r2SCAN's harmonic phonons run on wurtz-kesterite Li2ZnSnS4 finished: zero-point shift of the gap at a fixed lattice, with r2SCAN's phonons = -199 meV, shift of the gap at 300 K at a fixed lattice, with r2SCAN's phonons = -372 meV